α-cristobalite SiO2(101) slab bearing 4.9 single silanols (≡Si-OH) per square nanometer of surface, band of the Si-O stretch of OH bonded to Si (mixed with the bend of OH bonded to Si; motion of the slab's own bonds; 6 modes per cell) at the reacting site before the step O-H* + Mo(NtBu)2(NMe2)2 → O-Mo(NtBu)2(NMe2)* + HNMe2, lateral cell size 1.6 nm² by DFT (PBEsol) (remark: such values missed their lab check in r2SCAN+rVV10) → intensity-weighted band center in the harmonic approximation 906 cm^-1